Simulation summary

Al4Ba (space group I4/mmm, No. 139) | r²SCAN | density of states within about 0.4 eV of the Fermi energy: 0.253 states/eV per atom
InBi4SbTe9 (space group Cm, No. 8), sheet, thickness 1 layer | r²SCAN+D4 (remark: doubtful) | electron affinity (EA): 4.60 eV
4H-Ag (0001) surface (space group P6_3/mmc, No. 194), thickness t = 4.7 Å | GGA-PBEsol (remark: doubtful: the k-mesh, or the interpolation on it, may be too coarse) | electron work function: 4.54 eV; vs expt.: Ag (phase not stated): work function 4.1 eV (adjusted value, contact potential)
C54 TiSi2 | r²SCAN | density of states within about 0.2 eV of the Fermi energy: 0.339 states/eV per atom